Calculations on a neutral vacancy on the In sublattice in In2AgNb [#123] (calculated in a cell of 32 atoms) with MS-B86bl yield a density of states within about 0.4 eV of the Fermi level of 0.375 states/eV per atom.
Calculations on Ru substituting for Cu in Cu3Sn [P63/mmc] (1 in 18) with r2SCAN+SOC yield a density of states within about 0.4 eV of the Fermi level of 0.324 states/eV per atom.
Calculations on an In atom occupying a Si lattice site in B20 NiSi (1/16 substitution) with DFT (PBEsol) (remark: doubtful: the average over energy may be far from the value at the Fermi level itself, and can even change the other way) yield a density of states within about 0.4 eV of the Fermi level of 0.350 states/eV per atom.
With MS-B86bl, we obtain for GaCuNiSr [#160] a density of states within about 0.4 eV of the Fermi level of 0.524 states/eV per atom.
Calculations on a Ge atom occupying an Al lattice site (next to 1 N) in Al2In6N5P3 [#1] (1/4 substitution) with HSE06 hybrid DFT yield a density of states within about 0.4 eV of the Fermi level of 0.076 states/eV per atom.
With HSE06 hybrid DFT, we obtain for a neutral vacancy on the Sc sublattice (13-fold site) in Sn2Ni3Sc2 [#160] (calculated in a cell of 28 atoms) a density of states within about 0.4 eV of the Fermi level of 0.543 states/eV per atom.
With HSE06 hybrid DFT, we obtain for ordered Sn0.4Ge0.6 [#8] a density of states within about 0.4 eV of the Fermi level of 0.037 states/eV per atom.
With DFT (PBEsol), we obtain for NiRuSrO6 [#149] a density of states within about 0.4 eV of the Fermi level of 0.493 states/eV per atom, a spin polarisation near the Fermi level of 33.34 % and a largest spin moment on one atom of 0.929 μB.
Calculations on Ti3GaC [R-3m] with r2SCAN meta-GGA yield a density of states within about 0.4 eV of the Fermi level of 0.635 states/eV per atom.
With r2SCAN meta-GGA, we obtain for a neutral Ir-on-Y antisite (next to 2 Fe, 10 Ga, 3 Ir and 2 Y) in Ga4IrFeY2 [#38] (calculated in a cell of 32 atoms) (remark: not the ground state) a density of states within about 0.4 eV of the Fermi level of 0.483 states/eV per atom, a spin polarisation near the Fermi level of -15.89 %, a net spin moment of the cell of 9.552 μB and a largest spin moment on one atom of 2.654 μB.
Calculations on Zn6CuRuCa2 [#12] with r2SCAN+SOC yield a density of states within about 0.4 eV of the Fermi level of 0.399 states/eV per atom.
With HSE06 hybrid DFT, we obtain for a neutral vacancy on the Ge sublattice (site 3 of 3) in Pd4La2Ge3As [#99] (calculated in a cell of 30 atoms) a density of states within about 0.4 eV of the Fermi level of 0.428 states/eV per atom.